DFT results

compound & symmetry & theory & incompressibility [GPa] & experiment \\
\hline
Bi2InNbO7 & Imma, orthorhombic & r2SCAN & 160 & - \\
Ba2ZnSi2 & C2/m, monoclinic & r2SCAN & 36 & - \\
La6Sn2SbSe3 & C2/m, monoclinic & r²SCAN+rVV10 & 60 & - \\
sodium trisilicate (Na2Si3O7) & P2_1/c, monoclinic & r2SCAN & 57 & - \\
HfZr3N & Cm & r2SCAN & 127 & - \\
C4H3CuI2N2 & P2_1/c, monoclinic & r²SCAN+rVV10 & 21 & - \\
Na2Cd3(P2O7)2 & P-1, triclinic & r2SCAN & 77 & - \\
Ba2Al7Sn & P-4m2, tetragonal & r2SCAN & 53 & - \\
Hf2MoZn & P4/mmm & r2SCAN & 144 & - \\
LaPdGe2Si & I4mm & r2SCAN & 102 & - \\
Y2FeSn6 & Cmmm, orthorhombic & r2SCAN & 65 & - \\
NiPdRhS4 & Imma, orthorhombic & r2SCAN & 124 & - \\
SrZnGa & C2/m, monoclinic & r2SCAN & 43 & - \\
Mn3Al & I4/mmm, tetragonal & r2SCAN & 100 & - \\
CaRhIrSi2 & I-4m2, tetragonal & r2SCAN & 142 & - \\
La3IrGa3Si2 & P-62m & r2SCAN & 81 & - \\
MgTiRuIr & F-43m & r2SCAN & 198 & - \\
TiIr2Cu & P4/mmm & r2SCAN & 260 & - \\
TaMoB3 & Cmcm & r2SCAN & 317 & - \\
VMo11 & Immm, orthorhombic & r2SCAN & 267 & - \\
ScIn2AlO6 & R3, rhombohedral & r2SCAN & 189 & - \\
Sc2MnNiGa4 & Amm2, orthorhombic & r2SCAN & 104 & - \\
WRu3 & P-6m2, hexagonal & r2SCAN & 328 & - \\
aluminium sulphide (Al2S3) & R-3c, rhombohedral & r2SCAN & 106 & - \\
AlTi4N3 & P63/mmc & r2SCAN & 213 & bulk modulus 216 GPa (MAX phase) \\
LaRuAl4Si2 & P4/mmm, tetragonal & r2SCAN & 104 & - \\
Sr11Ru10O33 & P-1, triclinic & r2SCAN & 161 & - \\
Zn3Sn2O7 & Cmc2_1, orthorhombic & r2SCAN & 184 & - \\
Ba3BiTe & P2_1/m, monoclinic & r²SCAN+rVV10 & 22 & - \\
bismuth manganese oxynitrate (Bi3Mn4O12(NO3)) & P312, trigonal & r²SCAN+U+rVV10 & 100 & - \\
CoCuSb2 & P-3m1 & r2SCAN & 105 & - \\
CaRh6Si4 & P-6m2, hexagonal & r2SCAN & 206 & - \\